orthorhombic SnTe (space group #62) | LDA (remark: doubtful: it includes the strain energy of another functional's geometry) | E − E(NiAs-type) -22.04 meV atom⁻¹